{"compound": "bare zinc-blende ZnS(110)", "system": "etch step Cl2(g) → Cl (on 1 S) + Cl (on 1 Zn) (Cl2 breaking its Cl-Cl bond), 1.22 nm² cell", "method": "r2SCAN+rVV10", "zero-point energy correction to the pre-reaction adsorption energy [eV]": 0.01, "zero-point energy correction to the reaction energy, from separated reactants to product [eV]": 0.02}
{"compound": "hydroxylated α-cristobalite SiO2(101) with 4.9 single silanols per nm²", "system": "reaction O-AlH2(NMe3)* + O3 → O-AlH(NMe3)(OOOH)* (oxidant's insertion; following O-H* + AlH3(NMe3) → O-AlH2(NMe3)* + H2; the grafted Al is bonded to one O of the surface), 1.63 nm² cell", "method": "r2SCAN+rVV10", "ΔZPE_ads before reaction [eV]": 0.03, "zero-point energy correction to the reaction energy from the separated reactants to the product [eV]": 0.20}